First-principles data

crystal	symmetry	theory	result
YbGeI$_4$	C2/m, monoclinic	hybrid DFT (HSE06)	computed band-gap energy 2.03 eV
Ag$_2$Zn$_8$Al	C2/m, monoclinic	DFT (r2SCAN)	average Ag Bader charge -0.28 e; average Zn Bader charge -0.03 e; average Al Bader charge 0.79 e
Cs3Mg2Br5Cl2	I4/mmm	r²SCAN+rVV10	EFG tensor eigenvalue V$_{zz}$ for Mg -0.59 ×10²¹ V/m²; asymmetry parameter of the electric field gradient at Mg 0.00; magnitude of e²qQ/h at the Mg site 2.86 MHz; position of the highest-frequency peak in the magnesium NQR spectrum 0.859 MHz; EFG tensor eigenvalue V$_{zz}$ for Cl 4.93 ×10²¹ V/m²; asymmetry parameter of the electric field gradient at Cl 0.00
Sm$_2$ReO$_5$	P4/n, tetragonal	DFT (r2SCAN)	volume per atom 13.4 A^3/atom